Calculated properties

HSE06 run on PbBiCuTeSe2 (space group Pnma) finished: heat of formation = -0.35 eV/atom
r2SCAN run on ZnAg2SiTe4 (space group Pmn2_1) finished: heat of formation = -0.22 eV/atom
r2SCAN run on NpB4 (space group P4/mbm) finished: heat of formation = -0.60 eV/atom
vdW-DF-cx run on RhTe2 (space group Pnnm) finished: heat of formation = -0.37 eV/atom
r2SCAN+rVV10 run on Hg2GeSe4 (space group I-42m) finished: heat of formation = -0.27 eV/atom
PBE0 run on LuScO3 (space group P63cm) finished: heat of formation = -3.68 eV/atom
r2SCAN run on SrKI3 (space group R3c) finished: heat of formation = -1.85 eV/atom
PBE0 run on m-HfO2 finished: heat of formation = -3.65 eV/atom; vs measured: formation enthalpy -1113 kJ/mol (monoclinic, 298 K)
r2SCAN run on Bi2FeCrO6 (space group P21) finished: heat of formation = -1.64 eV/atom
r2SCAN run on CoFe5B2 (space group Amm2) finished: heat of formation = -0.21 eV/atom
r2SCAN+rVV10 run on PrLiTe (space group I4/mmm) finished: heat of formation = -1.19 eV/atom
r2SCAN run on Sc2NaSe3 (space group P-3m1) finished: heat of formation = -1.84 eV/atom